DFT results

Task: estimate the DFT-PBEsol result for CuNi5 (P-6m2) (-0.75% isotropic strain within the (0001) plane).
Answer: density of states within about 0.2 eV of the Fermi level 1.651 states/eV per atom, spin polarisation near the Fermi level -77.19 %, largest spin moment on one atom 0.623 μB, magnetocrystalline anisotropy (positive for an easy axis) -0.041 meV/atom, magnetocrystalline anisotropy per volume (positive for an easy axis) -0.631 MJ/m³ and orbital moment of the most magnetic element 0.042 μB

Q: What does r2SCAN+rVV10 give for MoSTe (P-6m2)?
A: The formation energy is -0.60 eV per atom.

Q: What does SevenNet-l3i5 (machine-learned potential) give for Br5Hf2O (I4/mmm)?
A: The shear modulus (Hill average) is 22.58 GPa, the Young's modulus (Hill average) is 58.00 GPa, the Poisson's ratio (Hill average) is 0.284, the longitudinal speed of sound in a polycrystal is 3.931 km/s, the transverse speed of sound in a polycrystal is 2.159 km/s and the elastic Debye temperature is 223.2 K.

Task: estimate the PET-OMat-S (machine-learned potential) result for PbSn2ZnTe4 (P2/m) (remark: without LO-TO splitting).
Answer: highest zone-center phonon 117 cm⁻¹

Q: What does DFT (LDA) give for As3Mg4Rb (P4/mmm) (lattice parameters set to RbMg4Sb3 values)?
A: The hole mass (harmonic mean over directions) is 0.746 m_e.

Q: What does DFT-PBEsol give for Al5Ru (P4/mmm)?
A: The lowest optical phonon at the zone centre (negative if imaginary) is 100.2 cm⁻¹.

Q: What does DFT (r2SCAN) give for AlBi2MnO6 (R3)?
A: The lowest optical phonon at the zone centre (negative if imaginary) is -742.1 cm⁻¹.

Task: estimate the SevenNet-0 (machine-learned potential) result for LaCoPdSb2 (P4/nmm).
Answer: elastic constant C44 27.91 GPa, Poisson's ratio (Hill average) 0.390, longitudinal speed of sound in a polycrystal 4.040 km/s, transverse speed of sound in a polycrystal 1.716 km/s and elastic Debye temperature 207.8 K